tetragonal NpFe2Si2 (#139), Ni incorporated on the Fe sublattice, substituted fraction x = 1/10; PBEsol; lattice constant a 3.890 Å; lattice constant c 9.377 Å; mean distance from the doped site to its 4 nearest neighbours 2.261 Å; change in volume per atom 0.155 %
orthorhombic Fe6GaGe (#38); r2SCAN; magnetic moment 1.82 μB/atom
(1 0 0) orthorhombic SrS3 surface (#41), 16.9 Å slab; LDA; ionization potential 4.60 eV
monoclinic AlTaO4 (#4); HSE06; theoretical band gap 4.51 eV
(1 0 0) orthorhombic HfPTe surface (#71), 10.8 Å slab; r2SCAN; mean distance to the nearest neighbour 2.554 Å; distance between the film's outermost nuclei 10.10 Å; shortest distance between two atoms 2.090 Å
Ta2VFe3 (P63/mmc), (10-10) surface, 12.6 Å film; r2SCAN (remark: doubtful: it includes the strain energy of another functional's geometry); surface energy 3.00 J/m2
orthorhombic Ge3Si (#25); r2SCAN; volume 22.0 Å³/atom
tetragonal In2Ga2PAs3 (#115), neutral P on the In site, 32-atom host supercell; HSE06; theoretical widest gap near the Fermi level 0.203 eV; theoretical gap between filled and empty levels 0.203 eV